Computed values

1. ZnPdYGe₂ [I4̄m2], on the lattice of YPdZnSi2: PBEsol ρ(300 K) 15 μΩ·cm